Computed values

Crystal & Space group & System & Theory & Remark & Surface energy γ [J m-2] \\
\hline
(10-10)-oriented RbK4CuSb2 surface & R-3m & t_film = 8.5 Å & SevenNet-l3i5 (machine-learned potential) & - & 0.15 \\
(0001)-oriented D019 Co3Pt surface & - & t_film = 4.1 Å & EAM (force field) & - & 2.36 \\
(11-20)-oriented TiCoAl2 surface & R-3m & t_film = 5.5 Å & r²SCAN & - & 1.55 \\
LiVSi2O6 & C2/c & (001) surface, 9.9 Å film & r²SCAN & - & 1.40 \\
Y2Zn2Al & P4/mbm & (100) surface, 13.8 Å film & HSE06 & doubtful: it includes the strain energy of another functional's geometry & 1.23 \\
(100)-oriented MgHg2Se3 surface & Imm2 & t_film = 4.3 Å & SevenNet-l3i5 (machine-learned potential) & - & 0.18 \\
(110)-oriented Ti2FePtSb2 surface & I-42d & t_film = 6.4 Å & PBEsol & - & 1.79 \\
Ti2Nb2C3N & R-3m & (11-20) surface, 4.6 Å film & SevenNet-0 (machine-learned potential) & - & 2.85 \\